- V_O–2F complex near the Al₂O₃/As-terminated GaAs(001) interface, 1.8 Å into the amorphous Al2O3 from interface 1, the upper As-terminated (001) face of GaAs against Al2O3: HISS (remark: one site in one model; not checked against measurements) passivation reaction energy (negative if exothermic) exchanging atoms with F2 molecules (Fermi level at mid-gap of GaAs) -10.39 eV, passivation reaction energy (negative if exothermic) from 2 HF, releasing H2 (Fermi level at mid-gap of GaAs) -4.31 eV
- pristine Al(111), ordered monolayer of the thiol C6H5F9S (R-SH → RS* + ½ H2, R = 1H,1H,2H,2H-perfluorohexyl), 2.9 molecules per nm², 1 per cell: rev-vdW-DF2 number of gauche bonds in the tails 0 per cell, mean number of bonds to the surface 2 per molecule, mean bond length from the molecule's S to the surface's Al 2.46 Å
- reactant complex of the gas-phase reaction Ru(dmbd)(CO)2 + Si(CH3)(OSiH3)3 → Ru(Si(OSiH3)3)(dmbd)(CH3)(CO)2, singlet; second reactant: a molecular model of a methyl; surface modeled: a low-k organosilicate; dmbd: 2,3-dimethylbutadiene: r²SCAN-D4//ωB97X-D3(BJ) (remark: not checked against measurements) enthalpy at 298 K relative to the separated reactants -122.5 kJ/mol
- amorphous indium gallium zinc oxide with an atomic ratio of In:Ga:Zn = 1:3:6, O atom (bonded to 2 Ga and 1 Zn; 3.40 Å from the defect) at an O vacancy with one H 4.2 Å away (charge -1; as H on metal; the missing O was bonded to 1 Ga and 3 Zn; the metals nearest to the vacant site are Zn at 1.4 Å, Zn at 1.4 Å, Zn at 1.6 Å, Zn at 3.4 Å and Zn at 3.4 Å): LAK on r²SCAN geometries (remark: such values missed their lab check; a learned potential made the glass; metals trap two of the electrons, and in HSE06 such forms are almost never as stable as charge +1) quadrupole coupling C_Q of ¹⁷O 4.78 MHz
- reaction of the F⁻ anion with the silicon nitride model compound Si(NH₂)₂(OH)-NHSiH₃ to break the Si–N bond under aqueous conditions, 1 further explicit water, etchant at 1 mol/L, associative path: LC-ωPBE-D3(BJ)/SMD//B3LYP-D4 (remark: this method missed its lab check; with so few waters the barrier may be far off; ωB97M-V's Si-N barriers are far below those from measured etch rates) Gibbs energy barrier at 25 °C (largest rise from the reactants or any minimum reached first) 53.4 kJ/mol, log10 of the Eyring rate per bond in s⁻¹ (25 °C, 1 mol/L of etchant) 3.4
- the gas-phase dissociative electron attachment e⁻ + ScCl2(NEt2) → ScCl(NEt2) + Cl⁻: PBE0-D3(BJ)//ωB97X-D3(BJ) (remark: not checked against measurements) thermochemical threshold energy at 0 K 1.73 eV
- a-GaZnO (Ga:Zn = 2:1), O atom (bonded to 2 Ga and 1 Zn; 2.77 Å from the defect) (the lower in coupling of 2 such) at interstitial H (charge -1; as H on metal; nearest metals Ga at 1.6 Å, Ga at 2.7 Å, Zn at 3.0 Å, Zn at 3.0 Å and Ga at 3.1 Å): LAK on r²SCAN geometries (remark: such values missed their lab check; a learned potential made the glass; usually not the lowest form at this charge) quadrupole coupling C_Q of ¹⁷O 5.03 MHz
- Al vacancy in the near-interface region of Si₃N₄ on polar-face Al₀.₂₅Ga₀.₇₅N, 3.2 Å into the Al0.25Ga0.75N from interface 1, the metal face, (0001), of Al0.25Ga0.75N against Si3N4, at a site bonded to 4 N: hybrid DFT (HSE06) (remark: one site in one model; a nearby site is lower; a lower state of another sort isn't counted; the defect moves or rebonds away from this site; this method missed its lab check) effective correlation energy U (charge -2) 0.44 eV
- monoclinic ZrO2 (P21/c), Cu on Zr's site, net spin 1 μB at charge 0 and 0 μB at charge -1: hybrid DFT (HSE06) (remark: the spin is unsure; a lower electronic state was found; such energies were too low in their lab check) vertical emission energy if radiative (electron capture at charge 0) 2.71 eV
- Σ5 (001) coincidence-site-lattice twist boundary decorated with scandium in body-centred cubic molybdenum, 1.01 solute atoms per nm²: RPBE (remark: the same calculation in r2SCAN missed its lab check) segregation energy from its most stable site in bulk Mo (negative if bound) (most stable site) -0.40 eV
- MgZnSe2 (P-4m2), interstitial Cl, an ordered alloy: r²SCAN+rVV10 (remark: a lower state may be missing) unpaired electrons (charge 0) 1, unpaired electrons (charge -1) 0.0
- rutile titanium dioxide (P4₂/mnm, tetragonal), Al-F pair (AlTi–FO), charge +1, spin 1/2, about C1 symmetry, nucleus: Ti with 6 O at 1.86 to 2.16 Å, 2.16 Å from the atom with the most spin: hybrid DFT (HSE06) principal ⁴⁷Ti hyperfine value (smallest in size) 2.58 MHz, principal ⁴⁷Ti hyperfine value (middle in size) 2.92 MHz, principal ⁴⁷Ti hyperfine value (largest in size) 3.16 MHz, core-polarization part of the isotropic ⁴⁷Ti hyperfine coupling -0.92 MHz
- the reaction Ir(CH2CHCHCH2)(Cp)* → Ir(Cp)* + CH2CHCHCH2* on Ir(211) precovered with 5.5 H per nm², 1.82 nm² cell: RPBE//rev-vdW-DF2 activation barrier from the adsorbed reactant 0.17 eV, energy of the transition state relative to the gas-phase reactant -1.02 eV, energy of the transition state less that on the clean surface, both relative to the gas 0.68 eV
- amorphous In-Ga-Zn oxide (In:Ga:Zn = 1:2:1), O atom (bonded to 2 In and 1 Ga; 2.66 Å from the defect) at interstitial H (charge -1; as H on metal; nearest metals Ga at 1.6 Å, Ga at 1.8 Å, Ga at 2.8 Å, In at 3.0 Å and Ga at 3.2 Å): HSE06 on r²SCAN geometries (remark: such values missed their lab check; a learned potential made the glass; usually not the lowest form at this charge) quadrupole coupling C_Q of ¹⁷O 3.92 MHz
- magnesium on the Al sublattice at the Σ3 (111)[1-10] symmetric tilt grain boundary in RuAl with the CsCl structure, 6.49 solute atoms per nm²: r²SCAN + Landauer transport (remark: this method missed its lab check on pure metals' clean boundaries; may not be converged) specific resistance added to the clean boundary's -0.4 fΩ m², specific resistance 1.10 fΩ m², mean electron reflection probability 60.4 %, Landauer conductance per area 0.5489 ×10¹⁵ S/m²
- cubic diamond (carbon), substitutional Cd atom (CdC), charge +1, spin 3/2, about Td symmetry, nucleus: C with 4 C at 1.52 to 1.55 Å, 2.27 Å from the atom with the most spin, mean of 12 alike: hybrid DFT (HSE06) principal ¹³C hyperfine value (smallest in size) 8.36 MHz, principal ¹³C hyperfine value (middle in size) 8.44 MHz, principal ¹³C hyperfine value (largest in size) 13.8 MHz, core-polarization part of the isotropic ¹³C hyperfine coupling -1.63 MHz